Computed values

[r2SCAN+D4 with independent particles and HSE06's gap, where absorption reaches 1 per μm] orthorhombic SiAs2 in Pbam (remark: by direct transitions alone, 0.31 eV above the indirect gap): photon energy at which the absorption coefficient reaches 1 μm⁻¹ = 1.86 eV